{"compound": "MgAs2", "space_group": "I4_122, tetragonal", "method": "SevenNet-0 (machine-learned potential)", "Hill shear modulus [GPa]": 9.10, "Young's modulus E in the Hill approximation [GPa]": 24.80, "elastic tensor component C11 [GPa]": 39.28, "elastic tensor component C12 [GPa]": 25.95, "elastic tensor component C13 [GPa]": 22.69, "elastic tensor component C33 [GPa]": 50.36}